First-principles data

crystal	case	functional	remark	result
Ru(acac)3 adsorbed on amorphous HfO2 with 6.7 OH per nm²	coverage 0.42 per nm², intact	RPBE-D3//r²SCAN+rVV10	not checked against measurements; partly dissociated, with a bond stretched by over 18%; one small patch, and a learned potential made the glass	adsorption energy E_ads (negative = exothermic) -1.34 eV
TiF4* on Al-terminated Al3Ti(110) precovered by CH3CH(CH2)CH3* at 3.6 nm⁻²	slab area 1.4 × 10⁻¹⁴ cm² per cell	r²SCAN+rVV10//rev-vdW-DF2	the same calculation in rev-vdW-DF2 missed its lab check on clean surfaces	E_ads (negative if bound) -1.93 eV; change in adsorption energy relative to the clean surface (positive = weaker binding) 0.76 eV